crystal  space group  case  method  remark  result
ordered InSe0.5S0.5  -  ultrathin sheet  DFT (LDA)  doubtful  CBM depth below vacuum 4.95 eV
ordered Hg0.5Zn0.5S  R3m  -  DFT (LDA)  -  formation energy -0.56 eV/atom